DFT results

| formula | symmetry | system | functional | remark | result |
|---|---|---|---|---|---|
| cubic PtBiSb | No. 198 | Bi_Pt (q = 0) defect, 24 atoms per supercell | TM | - | N(E) within ~0.4 eV of E_F 0.402 states/eV per atom |
| tetragonal SrCu4Ga4(101) surface | No. 87 | 7.9 Å thick | BLYP | - | work function Φ 3.8 eV |
| HgTl | Pm-3m | (110) surface, 8.0 Å film | hybrid DFT (HSE06) | doubtful | work function Φ 3.8 eV |
| orthorhombic IrGe(100) surface | No. 62 | 8.3 Å thick | HISS+SOC | - | work function Φ 4.9 eV |
| hexagonal LaY2In6 | No. 191 | Y_i (q = 0) defect, 27 atoms per supercell | hybrid DFT (HSE06) | - | N(E) within ~0.4 eV of E_F 0.417 states/eV per atom |
| BeP2 | P41212 | Li substituting for Be, 1 in 16 | DFT (PBEsol) | - | theoretical largest energy gap near the Fermi level 0.706 eV; theoretical energy of the lowest unoccupied state relative to the highest occupied state 0.000 eV |
| orthorhombic U2PdS4 | No. 43 | Cu_Pd defect, on 1 of 4 sublattice sites | PBEsol+SOC | doubtful: the moment doesn't fit the electron count, so bands are partly filled on this k-mesh | total spin moment m_s of the cell 14.29 Bohr magnetons; highest spin moment of any atom 1.722 Bohr magnetons; largest orbital moment magnitude on any atom 2.166 Bohr magnetons |
| monoclinic HgPb2Br4 | No. 12 | - | SOGGA | doubtful: it includes the strain energy of another functional's geometry | formation enthalpy -0.8 eV atom⁻¹ |
| cubic MgGa12 | No. 204 | Ga_i (q = 0) defect, 26 atoms per supercell | DFT (r2SCAN) | - | N(E) within ~0.4 eV of E_F 0.347 states/eV per atom |
| tetragonal HfCoIn5 | No. 123 | v_In (q = 0) defect (11-fold site), 28 atoms per supercell | HISS | - | N(E) within ~0.4 eV of E_F 0.307 states/eV per atom |
| tetragonal HfNi6Sn | No. 123 | Ga_Sn defect, on 1 of 4 sublattice sites | AM05 | doubtful: the average over energy may be far from the value at the Fermi level itself, and can even change the other way | N(E) within ~0.4 eV of E_F 0.650 states/eV per atom |
| rhombohedral ordered In0.125Ga0.375Al0.5P | No. 160 | - | DFT (r2SCAN) | - | lattice parameter a 3.903 Å; lattice parameter c 76.62 Å |